Calculated properties

Within r²SCAN+rVV10, the etch step (*NH)Si(CH3)3 + HF(g) + H2O(g) → *NH2 + H2O(g) + SiF(CH3)3(g) (HF breaking the last Si-N back bond, with H2O as the proton's relay) on α-cristobalite SiO2(101) surface with 4.9 single silanols/nm² (1.63 nm² cell) is found to have a Δμ per cell along the outward normal (final minus initial surface, any gaseous product removed) of 0.23 e Å. The etch step (*Ge)GeF3 + H2O(g) → *GeH + GeF3(OH)(g) (H2O breaking the last Ge-Ge back bond; once the site has reacted with 2 F2) on F-covered Ge(110) with one adatom bound to each topmost Ge (1.36 nm² cell) was studied in r²SCAN+rVV10 (remark: may include the relief of strain in an etched pit; other bonds change too), where its Δμ per cell along the outward normal (final minus initial surface, any gaseous product removed) equals 0.13 e Å. The reaction AsH2C(CH3)3(g) → AsHC(CH3)3* + H* (dissociative adsorption; AsHC(CH3)3 goes to the Ga atom and H to the P atom) at two bonded surface atoms (bare Ga and bare P) on pristine (110) facet of GaP (1.25 nm² cell) was studied in r²SCAN+rVV10, where its surface-normal dipole of the simulation cell at the TS minus that of the surface before reaction (positive outwards) equals 0.46 e Å and its change in the cell's outward dipole with the products adsorbed, from the surface before the step equals 0.18 e Å. The etch step CH3Cl(g) → CH3 (on 1 O) + Cl (on 1 Ge) (CH3Cl breaking its C-Cl bond) on bare (110) surface of rutile GeO2 (1.07 nm² cell) was studied in r²SCAN+rVV10 (remark: sensitive to the slab's thickness), where its change in outward dipole moment per cell from the initial surface to the adsorbed products equals 0.29 e Å. The etch step (*Si)SiH3 → *SiH + SiH2(g) (SiH2 leaving; once the site has reacted with 2 H2) on dimerized Si0.5Ge0.5(100)-(2×1) with all dimer atoms singly capped by hydrogen (at the Si that starts bonded to H at 1.48, H at 1.49, H at 1.49 and Si at 2.35 Å, whose 1.48 Å bond breaks, whose 2.35 Å bond breaks, 1.22 nm² cell) was studied in r²SCAN+rVV10 (remark: may include the relief of strain in an etched pit; one random arrangement of the alloy), where its Δμ per cell along the outward normal (final minus initial surface, any gaseous product removed) equals 0.03 e Å. Within r²SCAN+rVV10, the reaction Zr(NEtMe)4 → Zr(NEtMe)3* + NEtMe* (dissociative adsorption) on unpassivated Si(100) with a p(2×2) buckled-dimer reconstruction (1.18 nm² cell) is found to have a change in the cell's outward dipole with the products adsorbed, from the surface before the step of 0.86 e Å. Within r²SCAN+rVV10, the reaction Cl* + H* → HCl(g) (recombinative desorption) at two bonded surface atoms (Al-Cl and As-H) on otherwise clean AlAs(110) (1.36 nm² cell) is found to have a surface-normal dipole of the simulation cell at the TS minus that of the surface before reaction (positive outwards) of 0.17 e Å and a reaction-induced change in the cell's outward surface dipole, with any gaseous byproduct removed, relative to the surface before the step of 0.15 e Å. Within r²SCAN+rVV10, the etch step (*N)2Si(OH)2 + H2O(g) + H2O(g) → (*N)Si(OH)3 + *NH + H2O(g) (H2O breaking the Si-N back bond, with a second H2O as the proton's relay; once the site has reacted with 1 H2O; the site also has a dative bond to *NH2) on (0001) face of beta-Si3N4 carrying 6.0 OH and 6.0 NH groups per square nanometer (1.50 nm² cell) (remark: includes the relief of any strain from the step before; the surface is metastable, as it has a lower form) is found to have a Δμ per cell along the outward normal (final minus initial surface, any gaseous product removed) of 0.03 e Å.